First-principles data

formula & case & theory & remark & transition-state energy referenced to the reactants at infinite separation [eV] & E$_a$ from the adsorbed state [eV] \\
\hline
amorphous SiO$_2$ with 4.1×10¹⁴ OH/cm² & reaction [C2H3O2]* + Ru(dmpd)2 → dmpd* + [C2H3O2]Ru(dmpd) (Ru(dmpd)2 = bis(2,4-dimethylpentadienyl)ruthenium) at a full inhibitor layer of acetic acid (bound by AcOH + OH* → C2H3O2* + H2O; 3.4 per nm²), less one molecule per cell,, surface cell area 1.45 nm² & rev-vdW-DF2//r2SCAN+rVV10 & not checked against measurements; a higher saddle may lie on the way; a lower path may exist; from a constrained structure, not a true saddle; one patch of a glass that a learned potential made; the slab has a lower form & 3.38 & 4.09 \\